* 4H-SiC in P63mc, interstitial C next to interstitial O, 4H polytype, charge 0, C1 symmetry, local vibrational mode: the 2nd highest of 6: PBEsol at r2SCAN's lattice harmonic vibrational frequency 1064 1/cm
* H-terminated Si(100)-(2×1) (one H per dimer atom), band of the bend of SiH bonded to three Si (4 modes per cell) at the reacting site after the step Si-H* + Si(nPr)Cl3 → Si-Si(nPr)Cl2* + HCl, simulation cell of 1.2 nm²: r2SCAN+rVV10 (remark: the product may have lower forms) intensity-weighted mean harmonic frequency 626 1/cm, harmonic band position after H → D exchange 461 1/cm
* HfO2 in Pca21, H_i-C_O, charge -3, at a 4-fold site of O, C1 symmetry, local vibrational mode: the 4th highest of 4: DFT (r2SCAN) (remark: its lab check passed, but had no case like this) harmonic vibrational frequency 846 1/cm, harmonic vibrational wavenumber after ¹²C → ¹³C isotopic substitution of the defect's C 821 1/cm
* amorphous SiO2 with 4.1 OH per nm², band of the rock of CH3 bonded to N (mixed with the bend of OH bonded to Si; the 2nd highest in wavenumber of 4 such; one mode per cell) at the reacting site after the step O-H* + O-Hf(C5H5)(NMe2)2* → (O)2Hf(C5H5)(NMe2)* + HNMe2 (earlier: HfCp(NMe2)3 binds at O-H and loses NMe2 as HNMe2), 1.5 nm² cell: r2SCAN+rVV10 (remark: such values missed their lab check in r2SCAN+rVV10; one small patch, and a learned potential made the glass; the product may have lower forms) harmonic frequency 1157 1/cm, harmonic band position after H → D exchange 928 1/cm
* wurtzite GaN in P63mc, Fe on Ga's site next to Si on Ga's site, charge +1, C1 symmetry, local vibrational mode: the 2nd highest of 7: PBEsol at r2SCAN's lattice (remark: may lie within the host's longitudinal optical band) harmonic vibrational frequency 756 1/cm
* otherwise H-passivated (110) surface of Ge, band of the umbrella of GeH3 bonded to Ge (one mode per cell) at the reacting site before the step GeH3* → GeH* + H2(g) (at two bonded surface atoms (Ge-GeH3 and Ge-H)), simulation cell of 1.4 nm²: DFT (PBEsol) harmonic frequency 731 1/cm
* monoclinic ZrO2, H_i-Nb_Zr, charge 0, C1 symmetry, local vibrational mode: the 3rd highest of 3: HSE06 at r2SCAN's lattice harmonic vibrational frequency 992 1/cm
* Ru(0001) (clean), band of the antisymmetric N-H stretch of NH2 bonded to N and Ru (one mode per cell) at the reacting site after the step N2H4 → NHNH2* + H* (N2H4 dissociates at a bond to H), simulation cell of 1.0 nm²: rev-vdW-DF2 (remark: such values missed their lab check in r2SCAN+rVV10; the product may have lower forms) harmonic frequency 3329 1/cm
* (0001) face of beta-Si3N4 carrying 6.0 NH2 sites and 6.0 NH sites per nm², band of the C-H stretch of CH bonded to two C and Hf (8 modes per cell) at the reacting site after the step N-H* + Hf(MeCp)2Me(OMe) → N-Hf(MeCp)2(OMe)* + CH4, simulation cell of 1.5 nm²: rev-vdW-DF2 (remark: such values missed their lab check in r2SCAN+rVV10; the product may have lower forms) intensity-weighted mean harmonic frequency 3143 1/cm
* InGaZnO4 in P2/m, N_O-N_O, Ga and Zn ordered in rows, charge +1, Ci but nearly C2h symmetry, local vibrational mode: the highest of 3 found about its light atoms, mainly a stretch of N-N: HSE06 at r2SCAN's lattice (remark: its lab check passed, but had no case like this; the defect has a further local mode, which wasn't calculated) harmonic vibrational frequency 1091 1/cm
* hydroxylated α-Al2O3(0001) (15.3 bridging OH/nm²), band of the O-H stretch of hydrogen-bonded OH bonded to two Al (the 3rd highest in wavenumber of 4 such; one mode per cell) at the reacting site before the step O-H* + O-MoF5* → (O)2MoF4* + HF (earlier: MoF6 binds at O-H and loses F as HF), simulation cell of 1.4 nm²: r2SCAN+rVV10 (remark: such values missed their lab check in r2SCAN+rVV10) harmonic frequency 3671 1/cm, harmonic band position after H → D exchange 2675 1/cm